Task: estimate the DFT (r2SCAN) result for TiGeO4 (Pmn21, No. 31).
Answer: density 5.18 g/cm³ and cohesive energy per atom 5.88 eV per atom

Q: What does DFT (r2SCAN) give for orthorhombic perovskite HfBaS3?
A: The density is 5.55 g/cm³, the energy relative to competing phases is -23 meV/atom and the cohesive energy per atom is 5.59 eV per atom.

Task: estimate the r2SCAN+rVV10 result for Sr2PBr (R-3m, No. 166).
Answer: density 3.79 g/cm³, energy relative to competing phases -57 meV/atom and cohesive energy per atom 4.06 eV per atom

Task: estimate the DFT (r2SCAN) result for La4O (P63mc, No. 186) (no spin).
Answer: density 6.47 g/cm³, cohesive energy per atom 4.88 eV per atom and electronic DOS g(EF) 0.921 per eV per atom

Task: estimate the DFT (r2SCAN) result for Zr32N43 (P-1).
Answer: density 5.71 g/cm³, energy relative to competing phases 49 meV/atom, cohesive energy per atom 6.92 eV per atom and electronic DOS g(EF) 0.16 per eV per atom

Task: estimate the DFT (r2SCAN) result for Ti2CN (P4/nmm, No. 129).
Answer: density 5.16 g/cm³, energy relative to competing phases 15 meV/atom, cohesive energy per atom 6.93 eV per atom and electronic DOS g(EF) 0.27 per eV per atom

Q: What does hybrid DFT (HSE06) give for Mn13PbSeS13 (P1, No. 1)?
A: The density is 4.55 g/cm³ and the energy relative to competing phases is 81 meV/atom.

Task: estimate the DFT (r2SCAN) result for ordered CuI0.5Br1.5 (Imm2, No. 44).
Answer: density 4.40 g/cm³, energy relative to competing phases 84 meV/atom, cohesive energy per atom 2.47 eV per atom and electronic DOS g(EF) 0.80 per eV per atom